DFT results

## PdFe$_5$B$_2$ [Immm, No. 71]
MACE-MPA-0 (machine-learned potential) results
minimum optical phonon frequency ω$_{min}$ at the Γ point (imaginary modes negative): 106.2 cm-1

## LiYbSe$_2$ [R-3m, No. 166]
DFT-PBEsol results
minimum optical phonon frequency ω$_{min}$ at the Γ point (imaginary modes negative): 119.8 cm-1
orientationally averaged electronic relative permittivity ε$_r$,∞: 7.103
n$_∞$ (orientational average): 2.665
birefringence (n$_e$ − n$_o$): -0.264

## NiAl$_2$Cu$_3$ [Pmmm, No. 47]
DFT-r2SCAN results
minimum optical phonon frequency ω$_{min}$ at the Γ point (imaginary modes negative): 137.5 cm-1

## Sc$_3$Pb$_7$ [Cmmm, No. 65]
DFT-r2SCAN results
minimum optical phonon frequency ω$_{min}$ at the Γ point (imaginary modes negative): 23.28 cm-1

## Pd$_8$Sn$_2$Bi [C2/m, No. 12]
SevenNet-0 (machine-learned potential) results
minimum optical phonon frequency ω$_{min}$ at the Γ point (imaginary modes negative): 47.75 cm-1

## Ag3In2Sn3 [R-3m]
HISS results
remark: doubtful: it relaxed to a cell whose proportions differ from the given one's by over 8%
minimum optical phonon frequency ω$_{min}$ at the Γ point (imaginary modes negative): -33.19 cm-1

## CdSnP2 [P-4m2]
SevenNet-l3i5 (machine-learned potential) results
minimum optical phonon frequency ω$_{min}$ at the Γ point (imaginary modes negative): 62.35 cm-1

## MgScBi [P4/nmm]
SG4 results
minimum optical phonon frequency ω$_{min}$ at the Γ point (imaginary modes negative): 62.52 cm-1

## BaPtSi$_3$ [I4mm, No. 107]
DFT-HSE06 results
minimum optical phonon frequency ω$_{min}$ at the Γ point (imaginary modes negative): 119.9 cm-1

## Ta$_2$Ag$_2$C [R-3m, No. 166]
DFT-HSE06 results
minimum optical phonon frequency ω$_{min}$ at the Γ point (imaginary modes negative): 62.06 cm-1

## Mn$_2$Ru$_3$Pt$_2$Ni$_3$ [P4/mmm, No. 123]
PET-OMat-S (machine-learned potential) results
minimum optical phonon frequency ω$_{min}$ at the Γ point (imaginary modes negative): 52.91 cm-1

## AgNa2VSe4 [I-42m]
PET-OMat-S+D3(BJ) (machine-learned potential) results
minimum optical phonon frequency ω$_{min}$ at the Γ point (imaginary modes negative): -68.85 cm-1

## Pb$_2$NaCuS$_2$F$_2$ [P-4m2, No. 115]
SevenNet-0 (machine-learned potential) results
minimum optical phonon frequency ω$_{min}$ at the Γ point (imaginary modes negative): -127.9 cm-1

## Zn2SnPbW2O12 [P-3]
PET-MAD-S 1.6 (machine-learned potential) results
minimum optical phonon frequency ω$_{min}$ at the Γ point (imaginary modes negative): 61.57 cm-1

## SbAsSe$_4$ [P-1, No. 2]
PET-OMAD-S+D3(BJ) (machine-learned potential) results
minimum optical phonon frequency ω$_{min}$ at the Γ point (imaginary modes negative): 51.10 cm-1

## AlPGeS [P3m1, No. 156]
PET-OMAD-S+D3(BJ) (machine-learned potential) results
minimum optical phonon frequency ω$_{min}$ at the Γ point (imaginary modes negative): 72.15 cm-1

## BaAgNiAl$_5$ [Imm2, No. 44]
PET-OMat-S (machine-learned potential) results
minimum optical phonon frequency ω$_{min}$ at the Γ point (imaginary modes negative): 75.33 cm-1

## Cd3SSeTe [Imm2]
MACE-MPA-0 (machine-learned potential) results
minimum optical phonon frequency ω$_{min}$ at the Γ point (imaginary modes negative): 35.04 cm-1

## PtGeTe [Pca21]
DFT-PBEsol results
minimum optical phonon frequency ω$_{min}$ at the Γ point (imaginary modes negative): 84.77 cm-1

## VSnO$_4$ [Pmn2$_1$, No. 31]
DFT-PBEsol results
minimum optical phonon frequency ω$_{min}$ at the Γ point (imaginary modes negative): 47.27 cm-1

## Ca2NCl [R-3m], +3% shear strain between [1-100] and [11-20]
DFT-PBEsol results
minimum optical phonon frequency ω$_{min}$ at the Γ point (imaginary modes negative): 125.7 cm-1
orientationally averaged electronic relative permittivity ε$_r$,∞: 4.746
n$_∞$ (orientational average): 2.179

## Fr2NaLiS2 [P-4m2]
DFT-PBEsol results
minimum optical phonon frequency ω$_{min}$ at the Γ point (imaginary modes negative): 43.29 cm-1
orientationally averaged electronic relative permittivity ε$_r$,∞: 4.497
n$_∞$ (orientational average): 2.121
birefringence (n$_e$ − n$_o$): -0.030

## BeZn$_3$S$_3$Se [P3m1, No. 156]
DFT-PBEsol results
minimum optical phonon frequency ω$_{min}$ at the Γ point (imaginary modes negative): 51.08 cm-1
orientationally averaged electronic relative permittivity ε$_r$,∞: 6.051
n$_∞$ (orientational average): 2.460
birefringence (n$_e$ − n$_o$): 0.040

## Fe$_2$AuCo$_2$NiGa$_2$ [P-4m2, No. 115]
DFT-PBEsol results
minimum optical phonon frequency ω$_{min}$ at the Γ point (imaginary modes negative): 91.34 cm-1

## Ba$_3$Ti$_2$O$_7$ [Imm2, No. 44]
rigid-ion Morse (force field) results
remark: doubtful
minimum optical phonon frequency ω$_{min}$ at the Γ point (imaginary modes negative): 74.88 cm-1

## CSe$_2$ (carbon diselenide) [P4$_2$/mnm, No. 136], at 2 GPa
PET-MAD-S 1.6+D3(BJ) (machine-learned potential) results
minimum optical phonon frequency ω$_{min}$ at the Γ point (imaginary modes negative): 52.74 cm-1

## In$_3$Ag$_2$Co$_2$Sb$_3$ [P3m1, No. 156]
PET-OMat-S (machine-learned potential) results
minimum optical phonon frequency ω$_{min}$ at the Γ point (imaginary modes negative): 37.62 cm-1

## PtCo$_8$ [I4/mmm, No. 139]
PET-OMat-S (machine-learned potential) results
minimum optical phonon frequency ω$_{min}$ at the Γ point (imaginary modes negative): 121.2 cm-1

## OsAlO4 [P21/c]
MACE-MPA-0 (machine-learned potential) results
minimum optical phonon frequency ω$_{min}$ at the Γ point (imaginary modes negative): 122.2 cm-1

## Ba$_3$V$_2$O$_7$ [I4/mmm, No. 139]
PET-OMat-S (machine-learned potential) results
minimum optical phonon frequency ω$_{min}$ at the Γ point (imaginary modes negative): 65.01 cm-1

## Mg$_2$Cd$_2$ZnS$_5$ [Cm, No. 8]
MACE-MPA-0 (machine-learned potential) results
minimum optical phonon frequency ω$_{min}$ at the Γ point (imaginary modes negative): 46.14 cm-1

## ZnSnSe [P3m1, No. 156]
DFT-PBEsol results
minimum optical phonon frequency ω$_{min}$ at the Γ point (imaginary modes negative): 56.87 cm-1